At the DFT (r2SCAN) level, CaLaB12 (space group Fm-3m) shows a mean Bader atomic volume of calcium of 13.2 Å³, a mean Bader atomic volume of lanthanum of 19.6 Å³ and a mean Bader atomic volume of boron of 9.1 Å³.
According to r²SCAN+U, triclinic Ag2MnAuCl8 (space group P-1, no. 2) has a mean Bader atomic volume of silver of 19.0 Å³, a mean Bader atomic volume of manganese of 10.4 Å³, a mean Bader atomic volume of gold of 19.9 Å³ and a mean Bader atomic volume of chlorine of 27.3 Å³.
According to r²SCAN+rVV10, rhombohedral La4ZrN4 (space group R-3m, no. 166) has a mean Bader atomic volume of lanthanum of 24.7 Å³, a mean Bader atomic volume of zirconium of 12.3 Å³ and a mean Bader atomic volume of nitrogen of 14.5 Å³.
According to DFT (r2SCAN), orthorhombic BaAu3P (space group Cmcm, no. 63) has a mean Bader atomic volume of barium of 24.6 Å³, a mean Bader atomic volume of gold of 23.0 Å³ and a mean Bader atomic volume of phosphorus of 18.9 Å³.
At the DFT (r2SCAN) level, monoclinic In6Ga (space group C2/m, no. 12) shows a mean Bader atomic volume of indium of 26.2 Å³ and a mean Bader atomic volume of gallium of 22.4 Å³.
According to r²SCAN+U, CaLa3Fe4O12 (space group Pm) has a mean Bader atomic volume of calcium of 11.9 Å³, a mean Bader atomic volume of lanthanum of 17.2 Å³, a mean Bader atomic volume of iron of 7.1 Å³ and a mean Bader atomic volume of oxygen of 12.1 Å³.
According to r²SCAN+rVV10, orthorhombic RbKPdSe2 (space group Imm2, no. 44) has a mean Bader atomic volume of rubidium of 26.6 Å³, a mean Bader atomic volume of potassium of 22.0 Å³, a mean Bader atomic volume of palladium of 22.9 Å³ and a mean Bader atomic volume of selenium of 33.6 Å³.
According to DFT (r2SCAN), Hf3MnRu2 (space group P4/mmm) has a mean Bader atomic volume of hafnium of 13.8 Å³, a mean Bader atomic volume of manganese of 17.7 Å³ and a mean Bader atomic volume of ruthenium of 21.0 Å³.
According to DFT (r2SCAN), hexagonal ZrTiSnC (space group P6_3mc, no. 186) has a mean Bader atomic volume of zirconium of 14.0 Å³, a mean Bader atomic volume of titanium of 10.1 Å³, a mean Bader atomic volume of tin of 27.4 Å³ and a mean Bader atomic volume of carbon of 14.4 Å³.
At the DFT (r2SCAN) level, tetragonal Cr4Ru (space group I4/m, no. 87) shows a mean Bader atomic volume of chromium of 11.8 Å³ and a mean Bader atomic volume of ruthenium of 17.8 Å³.
According to DFT (r2SCAN), monoclinic FeRh2Se4 (space group C2/m, no. 12) has a mean Bader atomic volume of iron of 11.3 Å³, a mean Bader atomic volume of rhodium of 15.5 Å³ and a mean Bader atomic volume of selenium of 22.9 Å³.
At the r²SCAN+U level, cubic Ba4Cu6F19 (space group I23, no. 197) shows a mean Bader atomic volume of barium of 23.4 Å³, a mean Bader atomic volume of copper of 9.2 Å³ and a mean Bader atomic volume of fluorine of 13.8 Å³.
According to DFT (r2SCAN), rhombohedral SrW6S8 (space group R-3, no. 148) has a mean Bader atomic volume of strontium of 18.6 Å³, a mean Bader atomic volume of tungsten of 13.8 Å³ and a mean Bader atomic volume of sulfur of 23.4 Å³.
According to DFT (r2SCAN), tetragonal Pd8In2P (space group P4/mmm, no. 123) has a mean Bader atomic volume of palladium of 16.3 Å³, a mean Bader atomic volume of indium of 14.7 Å³ and a mean Bader atomic volume of phosphorus of 12.5 Å³.
At the DFT (r2SCAN) level, tetragonal YPt6Sb (space group P4/mmm, no. 123) shows a mean Bader atomic volume of yttrium of 12.1 Å³, a mean Bader atomic volume of platinum of 18.0 Å³ and a mean Bader atomic volume of antimony of 15.1 Å³.
According to DFT (r2SCAN), hexagonal Zr4InAlC2 (space group P-6m2, no. 187) has a mean Bader atomic volume of zirconium of 14.6 Å³, a mean Bader atomic volume of indium of 29.1 Å³, a mean Bader atomic volume of aluminum of 26.3 Å³ and a mean Bader atomic volume of carbon of 14.8 Å³.
At the DFT (r2SCAN) level, Ca2Fe2P2N (space group C2/m) shows a mean Bader atomic volume of calcium of 13.0 Å³, a mean Bader atomic volume of iron of 11.6 Å³, a mean Bader atomic volume of phosphorus of 25.6 Å³ and a mean Bader atomic volume of nitrogen of 14.7 Å³.
According to r²SCAN+rVV10, monoclinic GeBr2F10 (space group P2_1/c, no. 14) has a mean Bader atomic volume of germanium of 5.5 Å³, a mean Bader atomic volume of bromine of 18.3 Å³ and a mean Bader atomic volume of fluorine of 14.2 Å³.
At the DFT (r2SCAN) level, Mg4RuIrSn2 (space group P-6m2) shows a mean Bader atomic volume of magnesium of 6.7 Å³, a mean Bader atomic volume of ruthenium of 36.0 Å³, a mean Bader atomic volume of iridium of 37.6 Å³ and a mean Bader atomic volume of tin of 26.7 Å³.
According to r²SCAN+U, monoclinic MgTiV(PO4)3 (space group Cc, no. 9) has a mean Bader atomic volume of magnesium of 5.2 Å³, a mean Bader atomic volume of titanium of 6.9 Å³, a mean Bader atomic volume of vanadium of 7.8 Å³, a mean Bader atomic volume of phosphorus of 2.8 Å³ and a mean Bader atomic volume of oxygen of 15.5 Å³.
According to r²SCAN+U+rVV10, orthorhombic K2TlCuBr5 (space group Cmc2_1, no. 36) has a mean Bader atomic volume of potassium of 21.0 Å³, a mean Bader atomic volume of thallium of 26.0 Å³, a mean Bader atomic volume of copper of 15.6 Å³ and a mean Bader atomic volume of bromine of 37.4 Å³.
At the DFT (r2SCAN) level, Ca3Cu7Si4 (space group C2/m) shows a mean Bader atomic volume of calcium of 13.5 Å³, a mean Bader atomic volume of copper of 15.6 Å³ and a mean Bader atomic volume of silicon of 20.1 Å³.
According to DFT (r2SCAN), Ta4GeC2P (space group P-6m2) has a mean Bader atomic volume of tantalum of 12.4 Å³, a mean Bader atomic volume of germanium of 19.3 Å³, a mean Bader atomic volume of carbon of 11.6 Å³ and a mean Bader atomic volume of phosphorus of 18.2 Å³.
At the r²SCAN+rVV10 level, rhombohedral Na3CdIn3Br8 (space group R-3m, no. 166) shows a mean Bader atomic volume of sodium of 9.6 Å³, a mean Bader atomic volume of cadmium of 17.2 Å³, a mean Bader atomic volume of indium of 31.5 Å³ and a mean Bader atomic volume of bromine of 39.4 Å³.